| formula | symmetry | case | functional | remark | result |
|---|---|---|---|---|---|
| AgCu₂PSe₄ | I4̄2m | (001) surface plane, terminated by a half layer of Cu over 2 Se | r2SCAN | - | outer atoms move out from slab middle (Cu) -1.16 Å |
| intermetallic Nb₄RhPt₃ | C2/m | (112) surface plane, terminated by Nb₄RhPt₃ over Nb₄RhPt₃ | r2SCAN | - | outer atoms move out from slab middle (Nb) -0.06 Å; outer atoms move out from slab middle (Pt) -0.03 Å; outer atoms move out from slab middle (Rh) -0.09 Å |
| rhodium telluride (Rh₃Te₄) | C2/m | (201̄) surface plane, terminated by Te over Rh, Te and Rh | r2SCAN | - | outer atoms move out from slab middle (Te) -0.02 Å |
| Na(H₃PO₄)(HSO₄) | P2₁ | (101) surface plane, terminated by Na over H | r2SCAN+rVV10 | - | outer atoms move out from slab middle (Na) -0.41 Å |
| BaPO₃F | P2₁/c | (100) surface plane, terminated by Ba over O | r2SCAN | - | outer atoms move out from slab middle (Ba) -0.30 Å |
| rubidium sodium oxide (RbNaO) | P4/nmm | (001) surface plane, terminated by Rb over O | r2SCAN | The ionisation energy lies outside the usual range, so it may be wrong | outer atoms move out from slab middle (Rb) 0.05 Å |
| 15R-SiC | - | (112̄0) surface plane, terminated by SiC over SiC | r2SCAN | - | outer atoms move out from slab middle (C) -0.02 Å; outer atoms move out from slab middle (Si) -0.23 Å |
| Ge₄TeSe₃ | Pmn2₁ | (010) surface plane, terminated by Ge over GeTeSe | r2SCAN+rVV10 | - | outer atoms move out from slab middle (Ge) -0.48 Å |
| gadolinium copper germanide (GdCuGe) | P6₃/mmc | (0001) surface plane, terminated by a half layer of Gd over CuGe | r2SCAN | - | outer atoms move out from slab middle (Gd) -0.33 Å |
| Ag₂PO₄ | Fddd | (010) surface plane, terminated by 2 O over Ag | r2SCAN | - | outer atoms move out from slab middle (O) -0.05 Å |
| nickel vanadium oxide (Ni₂V₂O₇) | C2/m | (010) surface plane, terminated by Ni over 2 O | r2SCAN+U | - | outer atoms move out from slab middle (Ni) -0.26 Å |
| HfGeS | P4/nmm | (101) surface, ending in S over Ge | r2SCAN | - | outer atoms move out from slab middle (S) -0.06 Å |
| ilmenite-type TiSnO3 | R-3 | (0001) surface, ending in Sn over 3 O | r2SCAN+rVV10 | - | outer atoms move out from slab middle (Sn) 0.01 Å |
| SnP₄O₁₁ | Cmce | (010) surface plane, terminated by Sn over 2 O | r2SCAN | - | outer atoms move out from slab middle (Sn) -0.43 Å |
| BaCa(O₂)₂ | P1̄ | (110) surface plane, terminated by O over O and BaCa | r2SCAN | - | outer atoms move out from slab middle (O) -0.06 Å |
| rock-salt MgSe | - | (210) surface plane, terminated by a half layer of MgSe over MgSe | r2SCAN | - | outer atoms move out from slab middle (Mg) -0.24 Å; outer atoms move out from slab middle (Se) 0.14 Å |
| Pb₃O(OH)₂I₂ | C2/m | (001) surface plane, terminated by I over Pb | r2SCAN | - | outer atoms move out from slab middle (I) -1.56 Å |
| YBi(AsO₄)₂ | I4̄m2 | (100) surface plane, terminated by 2 O over YBiAs₂O₄ | r2SCAN | - | outer atoms move out from slab middle (O) -0.03 Å |
| yttrium tin fluoride (YSnF₇) | P2₁/c | (101̄) surface plane, terminated by YF₂ over 3 F | r2SCAN | - | outer atoms move out from slab middle (F) 0.08 Å; outer atoms move out from slab middle (Y) -0.48 Å |
| D019 WIr₃ | - | (101̄0) surface plane, terminated by 2 Ir over WIr | r2SCAN | - | outer atoms move out from slab middle (Ir) -0.12 Å |
| lanthanum cobalt arsenide (LaCo₂As₂) | I4/mmm | (001) surface plane, terminated by a half layer of La over As | r2SCAN | - | outer atoms move out from slab middle (La) -0.43 Å |
| intermetallic HfBe | Cmcm | (110) surface plane, terminated by Hf over Be | r2SCAN | - | outer atoms move out from slab middle (Hf) -0.27 Å |
| Ti5GeSb2 | I4/mcm | (101) surface, ending in Ti over Sb | r2SCAN | - | outer atoms move out from slab middle (Ti) -0.36 Å |
| intermetallic CaIn₂ | P6₃/mmc | (0001) surface plane, terminated by a half layer of Ca over In | r2SCAN | - | outer atoms move out from slab middle (Ca) -0.27 Å |